Computed values

r2SCAN gives YRh12B6 in R-3m, no. 166 an yttrium 4d density of states at the Fermi energy per eV per yttrium atom of 0.36, a rhodium 4d density of states at the Fermi energy per eV per rhodium atom of 0.98 and a boron 2p density of states at the Fermi energy per eV per boron atom of 0.13.
r2SCAN gives Li2MnN2 in P-3m1 a Mn NQCC (absolute value) of 1.76 MHz, a highest nuclear quadrupole resonance frequency of manganese of 0.527 MHz, a nitrogen electric field gradient (Vzz) of -0.44 ×10²¹ V/m², an asymmetry parameter of the electric field gradient at N of 0.17, a N NQCC (absolute value) of 0.219 MHz and a highest nuclear quadrupole resonance frequency of nitrogen of 0.173 MHz.
r2SCAN+rVV10 predicts that C10H6CoN6NaO8 in P-1, no. 2 has an electron DOS effective mass of 11 m_e, a conduction band effective density of states Nc at room temperature of 8.8e+20 cm⁻³, a ΔE to next CB of 0.06 eV, an effective mass (holes) of 16 m_e, a mh* (DOS) of 12 m_e and an effective density of states at the valence band edge at room temperature of 1e+21 cm⁻³.
r2SCAN gives Bi3AlSb2O11 in Pc, no. 7 an E_hull of 5 meV/atom, an atomization energy per atom of 4.50 eV atom⁻¹, a density ρ of 8.41 g/cm³ and a formation energy with SOC of -1.658 eV atom⁻¹.
r2SCAN+rVV10 gives Y2SnAs in Cmcm, no. 63 a bulk modulus of 76 GPa.
r2SCAN+rVV10 shifted to the HSE06 gap gives CsCdGaBr4 in P21/m, no. 11 a refractive index extrapolated to infinite wavelength of 1.94, a high-frequency dielectric constant ε∞ of 3.75, an index of refraction at 589 nm of 2.01, a long-wavelength refractive-index anisotropy of 0.065, a Δn(589 nm) of 0.080 and a νd of 18.
r2SCAN predicts that MgCr4S8 in F-43m, no. 216 has an enthalpy of formation of -1.0 eV atom⁻¹.
r2SCAN+rVV10 gives CsGdSeS in P-6m2, no. 187 an electron DOS effective mass of 1.0 m_e, a conduction band effective density of states Nc at room temperature of 2.5e+19 cm⁻³, an energy separation to the next conduction band of the same spin of 0.00 eV, an effective mass (holes) of 1.2 m_e, a mh* (DOS) of 3.4 m_e and an effective density of states at the valence band edge at room temperature of 1.6e+20 cm⁻³.
r2SCAN gives Hf2NiGe2 in C2/m, no. 12 an average interband ε₂ between 800 and 2500 nm of 31.
r2SCAN gives Dy2Ti3Si4 in P41212, no. 92 a ρλ product along the least favorable axis of 54.6 ×10⁻¹⁶ Ω m² and a transport spin polarization of 7 %.
r2SCAN predicts that Pt3AuO6 in Cmmm, no. 65 has an imaginary part of the dielectric constant due to interband transitions at 3 eV of 11 and an imaginary part of the dielectric constant due to interband transitions at 5 eV of 5.3.
r2SCAN predicts that NbRhIrGa in I-4m2, no. 119 has a Nb 4d orbital occupancy per atom of 4.1, an occupied Nb 4d band center relative to the Fermi level of -3.71 eV, a Rh 4d orbital occupancy per atom of 8.3, an occupied Rh 4d band center relative to the Fermi level of -3.33 eV, an Ir 5d orbital occupancy per atom of 7.9 and an occupied Ir 5d band center relative to the Fermi level of -3.62 eV.
r2SCAN+rVV10 predicts that C5H7ClNO4PZn in P21/c, no. 14 has a Bader partial charge averaged over Cl sites of -0.70 e.
r2SCAN gives SrAuF4 in I4/mcm, no. 140 a mh (∥ ab) of 30 m_e.
r2SCAN predicts that LaPdAuSn2 in P21/m, no. 11 has an enthalpy of formation of -0.8 eV atom⁻¹.
r2SCAN+U gives CrRuO4 in Cmmm, no. 65 a μ_0M_s of 0.034 T and a spin polarisation P(EF) of 57 %.
r2SCAN predicts that Zr3FeCo8 in R3m, no. 160 has an average QTAIM atomic volume of Zr of 13.4 Å3, an average QTAIM atomic volume of Fe of 13.5 Å3 and an average QTAIM atomic volume of Co of 13.4 Å3.
r2SCAN shifted to the HSE06 gap predicts that Tl2HfW3O12 in R-3m, no. 166 has an index of refraction at 589 nm for light polarized perpendicular to the c-axis of 2.33 and a refractive index along the c axis at 589 nm of 2.37.
r2SCAN predicts that Sc2Ni in Pnma, no. 62 has a volume-normalized absorption cross section of a small nanosphere in water (400–700 nm) of 15 μm²/μm³ and a volume-normalized absorption cross section of a small nanosphere in water (700–1350 nm) of 6.2 μm²/μm³.
r2SCAN gives K2TaH7 in C2/c a Bader partial charge averaged over K sites of 0.81 e, a Bader partial charge averaged over Ta sites of 2.08 e and a Bader partial charge averaged over H sites of -0.53 e.
r2SCAN+rVV10 predicts that C6H4BF3O2 in P-1, no. 2 has a me* of 2.30 m_e.
r2SCAN gives Ce2CuScS5 in Cmc21 an effective density of states at the valence band edge at room temperature of 4e+20 cm⁻³, a valence-band separation Ev1 − Ev2 within the VBM spin channel of 0.00 eV and an energy separation between the spin-up and spin-down valence-band maxima of 0.12 eV.
r2SCAN+rVV10 predicts that Cs4HClF2 in P2/m, no. 10 has an average QTAIM atomic volume of Cs of 38.2 Å3, an average QTAIM atomic volume of H of 22.6 Å3, an average QTAIM atomic volume of Cl of 36.0 Å3 and an average QTAIM atomic volume of F of 18.5 Å3.
r2SCAN shifted to the HSE06 gap + spin-orbit coupling gives Tl2PbHgO2 in P21/m, no. 11 a theoretical onset energy in excess of the band gap Eg of 0.77 eV, an absorption threshold for vertical transitions at α = 10 μm⁻¹ of 1.89 eV, an optical absorption coefficient for vertical transitions at a wavelength of 589 nm of 12 per μm and a theoretical maximum power conversion efficiency of a 0.5 μm thick solar cell from direct absorption of 7.7 %.